Mg3HfNi4 in P4/mmm, neutral Mg vacancy (next to 1 Hf, 5 Mg and 8 Ni), 32-atom cell, from the pure elements
functional: SOGGA
remark: doubtful: it includes the strain energy of another functional's geometry
defect formation energy: 2.5 eV